r2SCAN+rVV10 gives Sr2BiRuO6 [#12] a density of 6.82 g/cm^3, an energy above the convex hull of competing phases of 29 meV per atom and an E_coh per atom of 5.11 eV atom⁻¹.
DFT (r2SCAN) gives GdBiS3 [#161] a density of 5.70 g/cm^3, an energy above the convex hull of competing phases of 38 meV per atom and an E_coh per atom of 4.39 eV atom⁻¹.
DFT (r2SCAN) predicts that Rb3CuO2 [#14] has a density of 4.12 g/cm^3, an energy above the convex hull of competing phases of -77 meV per atom and an E_coh per atom of 3.11 eV atom⁻¹.
DFT (r2SCAN) gives Zr4BN2 [P4122] a density of 6.45 g/cm^3, an energy above the convex hull of competing phases of 54 meV per atom, an E_coh per atom of 6.85 eV atom⁻¹ and a D(EF) of 0.30 per eV per atom.
DFT (r2SCAN) gives In3GeO6 [Cmc21] a density of 6.58 g/cm^3, an energy above the convex hull of competing phases of 131 meV per atom, an E_coh per atom of 4.48 eV atom⁻¹ and a D(EF) of 0.10 per eV per atom.
DFT (r2SCAN) gives YIn3N4 [#8] a density of 6.26 g/cm^3 and an energy above the convex hull of competing phases of 76 meV per atom.
DFT (r2SCAN) predicts that La2Ni4GaSi3 [#99] has a density of 6.65 g/cm^3, an energy above the convex hull of competing phases of 26 meV per atom, an E_coh per atom of 5.05 eV atom⁻¹ and a D(EF) of 0.77 per eV per atom.
B3LYP gives Ba7ScTa16O48 [Cm] a density of 6.77 g/cm^3 and an energy above the convex hull of competing phases of 43 meV per atom.
DFT (r2SCAN) gives ordered Mg0.25Zn0.75Se [#215] a density of 4.71 g/cm^3, an energy above the convex hull of competing phases of 14 meV per atom and an E_coh per atom of 3.02 eV atom⁻¹.
DFT (r2SCAN) predicts that ordered ZnTe0.5S0.5 [#8] has a density of 5.08 g/cm^3, an energy above the convex hull of competing phases of 50 meV per atom and an E_coh per atom of 2.77 eV atom⁻¹.
r2SCAN+rVV10 predicts that SrPtSi2 [Cmcm] has a density of 7.10 g/cm^3, an energy above the convex hull of competing phases of 8 meV per atom, an E_coh per atom of 5.26 eV atom⁻¹ and a D(EF) of 0.39 per eV per atom.
DFT (r2SCAN) gives HfNb2C2 [#71] a density of 9.28 g/cm^3, an energy above the convex hull of competing phases of 45 meV per atom, an E_coh per atom of 7.63 eV atom⁻¹ and a D(EF) of 0.27 per eV per atom.